First-principles data

Calculations on the gas-phase dissociative ionization e⁻ + As(NEtMe)2(OH) → As(NEtMe)(OH) + NEtMe⁺ (rearranged) + 2 e⁻ with ωB97M-V//ωB97X-D3(BJ) (remark: not checked against measurements) yield a 0 K thermochemical threshold energy of 7.75 eV. With HSE06 on r2SCAN geometries, we obtain for an O atom (neighbours Ga at 1.86 Å (which has 4 O), Ga at 1.87 Å (4 O), Ga at 1.88 Å (4 O); 3.59 Å from the defect) at an O vacancy holding one H (charge +1; as H on metal; the missing O was bonded to 2 Ga and 1 Zn; nearest metals Zn at 1.7 Å, Ga at 1.8 Å, Ga at 3.1 Å, Ga at 3.3 Å and Ga at 3.3 Å) in amorphous Ga-Zn mixed oxide with a molar Ga-to-Zn ratio of 2:1 (remark: such values missed their lab check; a learned potential made the glass) a C_Q (e²qQ/h) of ¹⁷O of 5.82 MHz and an EFG asymmetry parameter η of 0.16. Calculations on O-precovered Ir(211) (7.3 O per nm²) with adsorbed IrF6 (1.09 nm² cell) with rev-vdW-DF2 (remark: this method missed its lab check on clean surfaces; the layer rearranges into a higher form than its reference, and a lower one may exist; an adsorbed state may be short-lived; it binds differently on the clean surface) yield a change in E_ads with respect to the pristine surface (positive = less strongly bound) of 1.35 eV. With DFT (r2SCAN), we obtain for Cl occupying the oxygen site in amorphous 1:4:1 In-Ga-Zn oxide (at an O site originally bonded to Ga at 1.85 Å, Ga at 1.90 Å, Ga at 2.13 Å, Zn at 2.20 Å, Fermi level at the conduction band minimum, against ½Cl2 and ½O2) (remark: a learned potential made the glass; not checked against measurements; one site in one model; in a larger cell the conduction band may take its electrons) a ΔEf (charge -1) of 3.42 eV. Calculations on an O atom (in a molecule with no bond to the surface; bonded to P; accepting an H bond from O) of intact adsorbed BuPO3H2 on α-cristobalite SiO2(101) with 2.4 OSiMe3 and 2.4 OH per nm² (coverage 0.61 per nm²) with r2SCAN ΔSCF on r2SCAN+rVV10 geometries (remark: not checked against measurements; one of several forms of this termination) yield a core-level O 1s binding-energy shift (relative to O bonded to P in gaseous BuPO3H2) of -0.88 eV, an initial-state part of the O 1s shift (relative to O bonded to P in gaseous BuPO3H2) of 0.18 eV and a final-state (screening) part of the O 1s shift (relative to O bonded to P in gaseous BuPO3H2) of -1.06 eV. Calculations on an In atom (bonded to 6 O; 2.97 Å from the defect) at interstitial H (charge -1; as H on metal; nearest metals In at 1.8 Å, In at 1.9 Å, In at 3.0 Å, In at 3.1 Å and In at 3.1 Å) in amorphous In-Ga mixed oxide with a molar In-to-Ga ratio of 3:1 with DFT (r2SCAN) (remark: such values missed their lab check, which had only other elements; a learned potential made the glass; usually not the lowest form at this charge) yield a C_Q(¹¹⁵In) of 208 MHz and an EFG asymmetry parameter η of 0.83. Calculations on the reaction AlH(Me-amd)* → AlH* + Me-amd* on Co(0001) (Me-amd: N,N'-dimethylacetamidinate) with harmonic transition-state theory on rev-vdW-DF2 (remark: this method missed its lab check on barriers) yield a log10 of the forward rate coefficient in s⁻¹ at 200 °C of 0.1, a log10 of the forward rate coefficient in s⁻¹ at 300 °C of 1.8, a log10 of the forward rate coefficient in s⁻¹ at 400 °C of 2.9 and a common logarithm of the rate constant of the back reaction in s⁻¹ per site, at 300 °C and unit coverages of 10.2. Calculations on CuI (space group #216) (in shear on (111) along [-1-12], other stresses relaxed) with DFT (r2SCAN) yield a lowest vibrational frequency of a small supercell strained 28% in shear (rigid translations removed, imaginary shown as negative) of 0.80 THz.